{"compound": "Rh cluster with 2 atoms on Ti(0001)", "system": "most stable configuration found, no reaction with the surface", "method": "RPBE", "remark": "the same calculation in r2SCAN+rVV10 missed its lab check; the slab's magnetism may be an artefact", "Eb/n relative to isolated adatoms (positive = attractive) [eV]": -0.02, "adatom detachment energy (one atom, final state an isolated adatom) [eV]": -0.04, "ΔE per atom relative to bulk metal [eV]": -1.15, "binding energy per atom relative to free atoms (positive = bound) [eV]": 6.14}
{"compound": "one H2 molecule on free-standing graphene with a Stone-Wales defect", "method": "RPBE-D3(0) on r2SCAN+rVV10 geometries", "remark": "r2SCAN+rVV10 missed its lab check on the few such cases measured", "E_ads (physisorption, negative = bound) [eV]": -0.051}
{"compound": "methylated amorphous SiO₂ with 2.8 Si-CH₃/nm² and 1.4 OH/nm² (model of SiOCH)", "system": "reaction [C5H7O2]* + MoO2Cl2 → Cl* + [C5H7O2]MoO2Cl* at a full inhibitor layer of acetylacetone (enol) (bound by Hacac + OH* → C5H7O2* + H2O; 0.7 per nm²), 1.45 nm² surface unit cell, gas-phase pressure of 10 Pa", "method": "transition-state theory on ωB97M-V//r2SCAN+rVV10", "remark": "not checked against measurements; from a constrained structure, not a true saddle; one patch of a glass that a learned potential made; the product can fall back, so it assumes a further step that takes 1 s; the slab may have a lower form; with estimated vibrations", "log10 of the site-normalized net reaction rate in s⁻¹ at 250 °C, with competing channels neglected": -22.7, "log10 of the site-normalized net reaction rate in s⁻¹ at 400 °C, with competing channels neglected": -20.7, "log10 of the site-normalized net reaction rate in s⁻¹ at 550 °C, with competing channels neglected": -19.3}
{"compound": "HCO(a) → CO(a) + H(a) on the Mo(110) facet", "method": "harmonic transition-state theory on RPBE//rev-vdW-DF2", "log10 of the forward rate constant in s⁻¹ at 200 °C": 9.0, "log10 of the forward rate constant in s⁻¹ at 300 °C": 9.8, "log10 of the forward rate constant in s⁻¹ at 400 °C": 10.4, "300 °C reverse rate constant per site at unit coverages, log10(k/s⁻¹)": 5.8}
{"compound": "non-crystalline Ga-Zn oxide of metal composition Ga:Zn = 1:1", "system": "Zn atom (bonded to 4 O; 3.96 Å from the defect) at an O vacancy holding one H (charge +1; as H on metal; the missing O was bonded to 1 Ga and 3 Zn; nearest metals Zn at 1.7 Å, Zn at 1.8 Å, Zn at 2.6 Å, Ga at 3.2 Å and Ga at 3.2 Å)", "method": "r²SCAN", "remark": "such values missed their lab check; a learned potential made the glass; includes a lasting rearrangement of the glass", "⁶⁷Zn NQCC (C_Q) [MHz]": 17.7, "EFG asymmetry parameter η": 0.83}
{"compound": "OH-terminated amorphous Al₂O₃ (restructured, HF uptake of 3.6 molecules nm⁻²)", "system": "removal of one surface atom as H2O(g), 1.11 nm² supercell", "method": "HSE06//r2SCAN+rVV10", "remark": "not checked against measurements; a rebuilt layer, which a real surface needn't reach; an upper bound; one patch of a glass that a learned potential made", "E_rem, lowest value among the sites found, any ligands sourced from the surface [eV]": 0.60}
{"compound": "monoclinic ZrO2", "space_group": "P21/c", "system": "vacancy of Zr, charge -3, spin 1/2, about C1 symmetry, nucleus: Zr with 7 O at 1.92 to 2.32 Å, 2.12 Å from the atom with the most spin", "method": "DD-PBE0 on HSE06 geometries", "remark": "this charge is never the stable one; the isotropic part lacks core polarization", "anisotropic component (A∥ − A_iso)/2 of the ⁹¹Zr hyperfine tensor [MHz]": -1.43}
{"compound": "PdAsSe", "space_group": "P2₁3", "system": "at the r2SCAN equilibrium geometry", "method": "GGA-PBEsol", "Sharvin conductance per unit area through the (001) plane [×10¹⁵ S/m²]": 0.438, "Sharvin conductance per unit area through the (110) plane [×10¹⁵ S/m²]": 0.439, "Sharvin conductance per unit area through the (111) plane [×10¹⁵ S/m²]": 0.452}